Calculated properties

r²SCAN+U gives Ca<sub>2</sub>FeTaO<sub>6</sub> (space group P2<sub>1</sub>/c, No. 14) a net spin moment of 0.00 μB/atom.
r²SCAN+rVV10 gives Rb₃Sr₂USe₆ (space group C2/m) a net spin moment of 0.00 μB/atom.
r2SCAN predicts that CuSnF<sub>6</sub> (space group P-1, No. 2) has a net spin moment of 0.00 μB/atom.
r²SCAN+U+rVV10 predicts that Cu<sub>2</sub>FeCl<sub>6</sub> (space group P-1, No. 2) has a net spin moment of 0.00 μB/atom.
r²SCAN+U+rVV10 gives MnGe<sub>2</sub>Br<sub>6</sub> (space group C2/m, No. 12) a net spin moment of 0.00 μB/atom.
r²SCAN+U gives Ba<sub>3</sub>Mn<sub>2</sub>IrO<sub>9</sub> (space group R-3m, No. 166) a net spin moment of 0.00 μB/atom.
r2SCAN gives SrFe<sub>2</sub>Ga<sub>3</sub> (space group Cmcm, No. 63) a net spin moment of 0.00 μB/atom.
r2SCAN predicts that Pu3B2N4 (space group Immm) has a net spin moment of 0.00 μB/atom.
r2SCAN gives BiNpPuO<sub>2</sub> (space group Cmcm, No. 63) a net spin moment of 1.72 μB/atom.
r2SCAN gives Sr<sub>4</sub>Ce<sub>3</sub>NpN<sub>8</sub> (space group R-3m, No. 166) a net spin moment of 0.19 μB/atom.
r²SCAN+U predicts that Ba<sub>3</sub>Mn<sub>2</sub>PtO<sub>9</sub> (space group R-3m, No. 166) has a net spin moment of 0.00 μB/atom.
r2SCAN predicts that Sc<sub>3</sub>MnZn<sub>2</sub> (space group P4/mmm, No. 123) has a net spin moment of 0.00 μB/atom.
r²SCAN+rVV10 gives La<sub>2</sub>Y<sub>3</sub>Se<sub>4</sub> (space group Immm, No. 71) a net spin moment of 0.13 μB/atom.
r2SCAN gives Nb2Fe5GeB2 (space group P4/mbm) a net spin moment of 0.06 μB/atom.
r2SCAN gives K<sub>3</sub>ZnNp<sub>2</sub>O<sub>9</sub> (space group P-3m1, No. 164) a net spin moment of 0.00 μB/atom.
r²SCAN+rVV10 predicts that FrGdZnSe<sub>3</sub> (space group Cmcm, No. 63) has a net spin moment of 0.00 μB/atom.